NaLiSrSiO4 [I-4] was studied in MACE-MPA-0 (machine-learned potential), where its transverse elastic wave velocity in the polycrystal equals 3.480 km s⁻¹ and its Debye temperature (elastic) equals 497.8 K.

Within r²SCAN+D3(BJ), monoclinic Ga4TeSeS2 [Cm, no. 8] (+2% (100) biaxial strain) (remark: without LO-TO splitting) is found to have a highest-frequency Γ mode without LO–TO splitting of 332 cm-1.

tetragonal CaPdCuGa2 [I-4m2, no. 119] was studied in LDA (remark: doubtful: it relaxed to a cell whose proportions differ from the given one's by over 8%), where its mean atomic volume equals 17.2 Å³ per atom.

Within MACE-MPA-0 (machine-learned potential), tetragonal SrTiSb [I4/mmm, no. 139] (ε_biax = +1% in the (110) plane, all other strains zero) is found to have an energy difference ΔE with respect to the unstrained lattice of 1.561 meV per atom and a direction-averaged in-plane stress σ_ip (positive for tension) of 0.870 GPa.

Within HSE06, tetragonal SrCuSn2Si [I4mm, no. 107] is found to have an electronic DOS in a window of about ±0.2 eV centered on the Fermi energy of 0.203 states/eV per atom.

Within r²SCAN, CuZn5 [R32] (remark: without LO-TO splitting) is found to have a highest-frequency Γ mode without LO–TO splitting of 234 cm-1.

Ca3Al2As4 [C2/c] was studied in r²SCAN (remark: without LO-TO splitting), where its highest-frequency Γ mode without LO–TO splitting equals 368 cm-1.

Within r²SCAN, tetragonal ScMn2Si2 [I4/mmm, no. 139] (remark: doubtful; without LO-TO splitting) is found to have a highest-frequency Γ mode without LO–TO splitting of 432 cm-1.

tetragonal Cs2TeI4 [I4/mmm, no. 139] was studied in SCAN+rVV10, where its E_f equals -1.28 eV per atom.

Within PBEsol, cubic K2NaAs [F-43m, no. 216] (remark: doubtful) is found to have a frequency of the lowest Γ-point optical mode (negative values denote imaginary frequencies) of 81.97 cm-1, an average ε_∞ of 8.255 and a long-wavelength index of refraction (isotropic average) of 2.873.

Within PBEsol, orthorhombic Na2PbBr4 [Cmmm, no. 65] is found to have a computed E_g^dir of 3.285 eV.

Within MACE-MPA-0 (machine-learned potential), monoclinic SrTiP2O8 [C2/m, no. 12] is found to have an E_f of -2.89 eV per atom.

RuAuSn4 [P4/mmm] was studied in r²SCAN+SOC, where its E_f equals -0.10 eV per atom.

Within AM05, monoclinic Hf2ZrIr6Pt3 [C2/m, no. 12] is found to have a mean atomic volume of 15.2 Å³ per atom.

monoclinic Cu3Sn4 [C2/m, no. 12] (under +1.12% shear between [100] and [010]) was studied in HSE12, where its electronic DOS in a window of about ±0.2 eV centered on the Fermi energy equals 0.296 states/eV per atom, its energy difference ΔE with respect to the unstrained lattice equals 0.210 meV per atom and its shear stress component equals 0.309 GPa.

trigonal ZrTi2Te6 [P-31m, no. 162] was studied in r²SCAN+D3(BJ), where its electronic DOS in a window of about ±0.2 eV centered on the Fermi energy equals 0.394 states/eV per atom.